* monoclinic HfO2 in P21/c, vacancy on O's site, threefold O site, neutral, averaged over directions: PBEsol (partly with r2SCAN force constants) + T-matrix and Boltzmann transport (remark: the same calculation in r2SCAN missed its lab check; the host's anharmonic force constants fit less well than usual; a lower structure may have been missed; this charge state may not be the stable one) threshold defect concentration (lowering the lattice thermal conductivity at 300 K by 10%) 7.6e+19 cm⁻³
* amorphous Si3N4 with 4.3 NH2 and 4.3 NH per nm², reaction NH2* + EtOH → OEt* + NH3 (EtOH = ethanol), 1.16 nm² cell, gas at 10 Pa: transition-state theory on optB88-vdW//r2SCAN+rVV10 (remark: r2SCAN+rVV10 missed its lab check on sticking probabilities; its edge-sharing tetrahedra may be unusually reactive; one patch of a glass that a learned potential made; the slab has a lower form; with estimated vibrations) log10 of the rate constant of the reaction from the adsorbed state in s⁻¹ (250 °C) -4.0